Calculated properties

TiReAs2 (Pmc21) was studied in PET-OMat-S (machine-learned potential), where its modulus of rigidity (Hill average) equals 77.62 GPa, its Hill-averaged Young's modulus equals 198.1 GPa, its ν$_{VRH}$ equals 0.276, its v$_L$ (polycrystal) equals 5.081 km/s, its transverse elastic wave velocity in the polycrystal equals 2.827 km/s and its Debye temperature from elastic constants equals 368.8 K. Within PET-MAD-S 1.6 (machine-learned potential), V2AuAl (I4/mmm) is found to have a C$_{44}$ of 108.0 GPa and a ν$_{VRH}$ of 0.298.